DFT results

At the PBEsol+SOC level, Ga1 Ti3 Zn2 (space group #123) shows a mean density of states in a window of roughly ±0.2 eV centred on E_F of 0.984 states/eV per atom. At the DFT (r2SCAN) level, B19 TiPt (space group Pmma) (+1.12% shear strain between [100] and [010]) shows a mean density of states in a window of roughly ±0.2 eV centred on E_F of 0.865 states/eV per atom, an avg. Fermi velocity v_F of 3.686 10⁵ m/s, a strain energy of 0.441 meV atom⁻¹ and a tangential stress of 0.806 GPa. At the DFT (r2SCAN) level, Au1 C1 Mn1 Sc2 (space group #123) (remark: not the ground state) shows a mean density of states in a window of roughly ±0.2 eV centred on E_F of 0.400 states/eV per atom, a spin polarization P close to the Fermi level of 21.68 % and a largest local magnetic moment (spin contribution) of 3.262 Bohr magnetons. At the DFT (LDA) level, Cu1 Hf1 Sc2 (space group #123) (-0.5% [001] uniaxial strain) shows a mean density of states in a window of roughly ±0.2 eV centred on E_F of 1.002 states/eV per atom and an avg. Fermi velocity v_F of 2.867 10⁵ m/s. At the hybrid DFT (HSE06) level, Ir2ZnAl (space group P4/mmm) shows a mean density of states in a window of roughly ±0.2 eV centred on E_F of 0.177 states/eV per atom, an isotropic shear modulus μ (Hill approximation) of 128.5 GPa, a Hill-averaged Young's modulus of 327.3 GPa, a C11 of 404.2 GPa, a C12 of 162.0 GPa and a C13 of 165.7 GPa. According to LAK, Ag1 Cs1 F6 Fr2 (space group #225) has a mean density of states in a window of roughly ±0.2 eV centred on E_F of 0.924 states/eV per atom. At the hybrid DFT (HSE06) level, Pd1 Si2 V2 (space group #71) (in the Ti₂PdSi₂ lattice) shows a mean density of states in a window of roughly ±0.2 eV centred on E_F of 0.269 states/eV per atom. According to DFT (PBEsol), Au1 Hf1 Ni1 Zn1 (space group #216) has a mean density of states in a window of roughly ±0.2 eV centred on E_F of 0.602 states/eV per atom and an avg. Fermi velocity v_F of 5.123 10⁵ m/s.